First-principles data

We ran LDA on Ge2BiSbTe5(010) surface [Cm, No. 8] (9.1 Å thick film) and found that its ionization potential is 4.87 eV.
We ran PBEsol+D3 on a 2D sheet of InAlTe3 [Cm, No. 8] (1 ML) and found that its ionization potential is 4.83 eV.
We ran PBE on InAl2As3(11-20) surface [P3m1, No. 156] (8.3 Å thick film) and found that its ionization potential is 5.21 eV.
We ran PBEsol+D3(BJ) on In2GaAs2Sb(010) surface [Imm2, No. 44] (19.6 Å thick film) and found that its ionization potential is 4.50 eV.
We ran HSE06 on BaCdPF(100) surface [P4/nmm, No. 129] (10.9 Å thick film) and found that its ionization potential is 4.06 eV.
When Ga4C3(11-20) surface [R-3m, No. 166] (6.7 Å thick film) is calculated with PBE, the ionization potential is 4.08 eV.
When zinc-blende Sn0.5Ge0.5(110) surface (8.8 Å slab, dangling bonds saturated with H) is calculated with RPBE, the ionization potential is 4.45 eV.
We ran PBE on NaBiS2(11-20) surface [R-3m, No. 166] (4.1 Å thick film) and found that its ionization potential is 4.94 eV.
When the (11-20) surface of SrCdSnH2 [P3m1] (11.9 Å film) is calculated with LDA, the ionization potential is 4.48 eV.
When ordered AlP0.4As0.6(100) surface [Imm2, No. 44] (7.9 Å thick film) is calculated with HSE06@PBE, the ionization potential is 5.96 eV.
We ran PBEsol on ordered Mg0.75Zn0.25O(11-20) surface [R-3m, No. 166] (7.5 Å thick film) and found that its ionization potential is 4.64 eV.
When a 2D sheet of BiSc2SbSe2Te4 is calculated with LDA, the ionization potential is 5.56 eV.
We ran r2SCAN+rVV10 on a 2D sheet of Bi3SbTe6 [Cm, No. 8] (number of layers: 2) (remark: doubtful) and found that its ionization potential is 5.07 eV.
We ran rVV10 on a 2D sheet of ordered InSe0.5S0.5 [R3m, No. 160] (number of layers: 3) (remark: doubtful) and found that its ionization potential is 6.07 eV.
We ran WC on In2NAs(11-20) surface [R3m, No. 160] (3.9 Å thick film) and found that its ionization potential is 5.13 eV.
We ran HSE06@PBE on the (11-20) surface of K2PdC2 [P-3m1] (5.2 Å film) and found that its ionization potential is 2.49 eV.
When TiPtSi(010) surface [Pnma, No. 62] (3.8 Å thick film) is calculated with HSE06, the ionization potential is 4.56 eV.
We ran r2SCAN+D3(BJ) on a sheet of MoSeS [C2/m] (1 layer) and found that its ionization potential is 5.79 eV.
We ran PBEsol on neutral Se on the S site (SeS) (site 2 of 4) in a sheet of Hf3S4Se2 (calculated in a cell of 27 atoms) (remark: doubtful) and found that its ionization potential is 5.84 eV.
We ran LDA on a 2D sheet of W2MoS3Se3 [Cm, No. 8] (number of layers: 2) (remark: doubtful) and found that its ionization potential is 5.05 eV.
We ran PBEsol on CsGaSe3(010) surface [P2_1/c, No. 14] (6.4 Å thick film) and found that its ionization potential is 4.34 eV.
We ran HSE06@PBE on the (11-20) surface of Li2TaSbO6 [R-3] (10.4 Å film) and found that its ionization potential is 8.42 eV.
When the (010) face of lautite (CuAsS) (5.6 Å thick film) is calculated with PBEsol, the ionization potential is 4.96 eV.
When CdHg2S3(11-20) surface [P3m1, No. 156] (4.2 Å thick film) is calculated with PBEsol, the ionization potential is 5.63 eV.